Q: What does PBE give for WZrN2O2 in Pc, no. 7?
A: The shear modulus (Hill average) is 91.05 GPa and the Young's modulus (Hill average) is 231.6 GPa.

Task: estimate the SevenNet-0 (machine-learned potential) result for LaNi2SiGe in I4mm.
Answer: shear modulus (Hill average) 35.97 GPa, Young's modulus (Hill average) 97.54 GPa, elastic constant C11 175.5 GPa, elastic constant C12 80.12 GPa, elastic constant C13 90.57 GPa and elastic constant C33 144.2 GPa

Task: estimate the PET-MAD-S 1.6 (machine-learned potential) result for ordered Mg0.5Hg0.5In2S4 in F-43m, no. 216.
Answer: shear modulus (Hill average) 24.71 GPa, Young's modulus (Hill average) 66.46 GPa, highest zone-centre vibration of the computed cell 362.9 cm⁻¹, energy of mixing from HgIn2S4 and MgIn2S4 in the I41/amd structure 0.427 meV/atom, Poisson's ratio (Hill average) 0.345 and longitudinal speed of sound in a polycrystal 4.627 km/s

Task: estimate the PET-MAD-S 1.6+D3(BJ) (machine-learned potential) result for ordered Cs0.5K0.5F in P4/mmm, no. 123.
Answer: shear modulus (Hill average) 7.73 GPa, Young's modulus (Hill average) 21.11 GPa, elastic constant C11 39.36 GPa, elastic constant C12 31.18 GPa, elastic constant C13 8.67 GPa and elastic constant C33 61.53 GPa

Task: estimate the PET-OMat-S (machine-learned potential) result for IrCo2Al in Immm.
Answer: shear modulus (Hill average) 83.15 GPa, Young's modulus (Hill average) 217.7 GPa, Poisson's ratio (Hill average) 0.309, longitudinal speed of sound in a polycrystal 5.201 km/s, transverse speed of sound in a polycrystal 2.733 km/s and elastic Debye temperature 391.4 K

Q: What does PET-MAD-S 1.6 (machine-learned potential) give for Zr2Ti3N5 in C2/m?
A: The shear modulus (Hill average) is 142.4 GPa and the Young's modulus (Hill average) is 355.2 GPa.

Q: What does PBE+D3(BJ) give for ordered CsBr0.5Cl0.5 in Fm-3m, no. 225?
A: The shear modulus (Hill average) is 8.85 GPa, the Young's modulus (Hill average) is 22.45 GPa, the highest zone-centre vibration of the computed cell is 98.29 cm⁻¹, the energy of mixing from CsBr and CsCl in the Pm-3m structure is 7.197 meV/atom, the Poisson's ratio (Hill average) is 0.269 and the longitudinal speed of sound in a polycrystal is 2.590 km/s.

Task: estimate the PET-OMat-S+D3(BJ) (machine-learned potential) result for ordered W0.5Mo0.5O2 in P-6m2, no. 187.
Answer: shear modulus (Hill average) 62.14 GPa, Young's modulus (Hill average) 161.6 GPa, elastic constant C11 543.8 GPa, elastic constant C12 198.8 GPa, elastic constant C13 8.05 GPa and elastic constant C33 111.4 GPa

Task: estimate the PET-OMat-S (machine-learned potential) result for ordered Mg1.5CdZn0.5BeS4 in P2, no. 3.
Answer: shear modulus (Hill average) 26.34 GPa, Young's modulus (Hill average) 69.37 GPa, highest zone-centre vibration of the computed cell 500.2 cm⁻¹, energy of mixing from Mg3Cd2Zn3S8 and Mg3Cd2Be3S8 in the Cmm2 structure -7.610 meV/atom, Poisson's ratio (Hill average) 0.317 and longitudinal speed of sound in a polycrystal 5.577 km/s

Task: estimate the PET-OMat-S (machine-learned potential) result for Fe3Co2Ni in Cmmm.
Answer: shear modulus (Hill average) 56.48 GPa and Young's modulus (Hill average) 152.7 GPa

Task: estimate the PET-MAD-S 1.6 (machine-learned potential) result for AlTi2YN4 in P-42m, no. 111.
Answer: shear modulus (Hill average) 71.95 GPa, Young's modulus (Hill average) 190.0 GPa, highest zone-centre vibration of the computed cell 650.8 cm⁻¹, energy of mixing from Y3AlN4 and Ti3AlN4 in the P-43m structure 31.54 meV/atom, Poisson's ratio (Hill average) 0.320 and longitudinal speed of sound in a polycrystal 7.958 km/s

Task: estimate the PET-OMAD-S (machine-learned potential) result for SnGeSi22 in P1.
Answer: shear modulus (Hill average) 46.67 GPa, Young's modulus (Hill average) 118.0 GPa, highest zone-centre vibration of the computed cell 498.4 cm⁻¹, energy of mixing from GeSi11 and SnSi11 in the Cm structure 0.546 meV/atom, Poisson's ratio (Hill average) 0.265 and Vickers hardness (empirical estimate) 7.047 GPa